DFT results

crystal  symmetry  system  functional  result
GeMgNi  Pnma, No. 62  r2SCAN-relaxed structure, b < a < c  DFT (PBEsol)  average Fermi velocity 5.91 ×10⁵ m/s
the first transition state in the aqueous cleavage of the Si-Si bond of Si(SiH3)(OH)2-SiH3 (a cluster model of silicon) by F⁻ with NH4⁺  -  3 further explicit waters, etchant at 1 mol/L, its parts already together, associative path; at this point: Si-F forms  ωB97M-V/SMD//B3LYP-D4  Si–Si(leaving group) Wiberg bond index 0.93; IAO-derived charge of the silicon center 1.08 e; IAO-derived partial atomic charge on the Si being displaced 0.33 e; Wiberg index for the partially formed Si-F bond 0.12